First-principles data

With a hydrogen-like model (on r2SCAN+rVV10's band mass), we obtain for the N_i defect in monoclinic Cu2SiTe3 (Cc) (remark: a hydrogen-like estimate) an acceptor transition level relative to the valence band maximum of 0.03 eV.
Calculations on the As_S defect in monoclinic Ag2Ga2S3Se (C2) with r2SCAN, against HSE06's band edges yield an acceptor transition level relative to the valence band maximum of 1.16 eV and a deepest defect transition level, from the nearer of the VBM and CBM of 0.87 eV.
With r2SCAN, against HSE06's band edges, we obtain for interstitial O in Cu2Al2TeS3 (C2) an acceptor transition level relative to the valence band maximum of 0.80 eV and a deepest defect transition level, from the nearer of the VBM and CBM of 0.80 eV.
Calculations on Ge on Bi's site in BaMgBiF (P4/nmm) with r2SCAN+rVV10, against HSE06's band edges yield an acceptor transition level relative to the valence band maximum of 0.22 eV and a deepest defect transition level, from the nearer of the VBM and CBM of 0.22 eV.
With r2SCAN+rVV10, against HSE06's band edges, we obtain for the Ag_Cd defect in trigonal CdMg4Se5 (P3m1) an acceptor transition level relative to the valence band maximum of 1.01 eV, a deepest defect transition level, from the nearer of the VBM and CBM of 1.01 eV, a photon energy ħω_max at the maximum of the defect emission band of 1.29 eV and a classical barrier for nonradiative carrier capture of 1.35 eV.
Calculations on the P_S defect in rhombohedral In4P4SZn (R3m) with a hydrogen-like model (on r2SCAN+rVV10's band mass) (remark: a hydrogen-like estimate) yield an acceptor transition level relative to the valence band maximum of 0.05 eV and a deepest defect transition level, from the nearer of the VBM and CBM of 0.05 eV.
With r2SCAN, against HSE06's band edges, we obtain for the Cl_i defect in triclinic Ga4O9Sr3 (P-1) an acceptor transition level relative to the valence band maximum of 1.74 eV and a deepest defect transition level, from the nearer of the VBM and CBM of 1.74 eV.
With r2SCAN+rVV10, against HSE06's band edges, we obtain for the O_i defect in orthorhombic PbS (Cmcm) an acceptor transition level relative to the valence band maximum of 1.07 eV and a deepest defect transition level, from the nearer of the VBM and CBM of 0.54 eV.
With r2SCAN, against HSE06's band edges, we obtain for Zn on Ga's site in GaAl7O12 (R-3) an acceptor transition level relative to the valence band maximum of 1.96 eV and a deepest defect transition level, from the nearer of the VBM and CBM of 1.96 eV.
Calculations on Na on Cd's site in Cd3BeSe4 (P-43m) with r2SCAN+rVV10, against HSE06's band edges yield an acceptor transition level relative to the valence band maximum of 0.47 eV and a deepest defect transition level, from the nearer of the VBM and CBM of 0.47 eV.
Calculations on the Tl_Mg defect in trigonal CdMg4Te5 (P3m1) with r2SCAN+rVV10, against HSE06's band edges yield an acceptor transition level relative to the valence band maximum of 1.59 eV.
Calculations on the Au_Cd defect in orthorhombic Cd4SSe3 (Pmn2_1) with r2SCAN+rVV10, against HSE06's band edges yield an acceptor transition level relative to the valence band maximum of 0.88 eV and a deepest defect transition level, from the nearer of the VBM and CBM of 0.84 eV.
With r2SCAN, against HSE06's band edges, we obtain for the Ag_Mg defect in tetragonal MgSe4Zn3 (I-42m) an acceptor transition level relative to the valence band maximum of 0.86 eV and a deepest defect transition level, from the nearer of the VBM and CBM of 0.86 eV.
With r2SCAN, against HSE06's band edges, we obtain for the Ca_Pr defect in cubic HoO6Pr3 (Ia-3) (remark: 4f levels left out) an acceptor transition level relative to the valence band maximum of 1.02 eV and a deepest defect transition level, from the nearer of the VBM and CBM of 1.02 eV.
Calculations on the As_Te defect in rhombohedral F30O6Te7 (R-3) with r2SCAN+rVV10, against HSE06's band edges yield an acceptor transition level relative to the valence band maximum of 2.70 eV, a deepest defect transition level, from the nearer of the VBM and CBM of 2.08 eV, a photon energy ħω_max at the maximum of the defect emission band of 0.72 eV and a classical barrier for nonradiative carrier capture of 0.10 eV.
Calculations on the Cu_Ca defect in anti-Ruddlesden–Popper Bi2Ca4O with a hydrogen-like model (on r2SCAN+rVV10's band mass) (remark: a hydrogen-like estimate) yield an acceptor transition level relative to the valence band maximum of 0.01 eV and a deepest defect transition level, from the nearer of the VBM and CBM of 0.01 eV.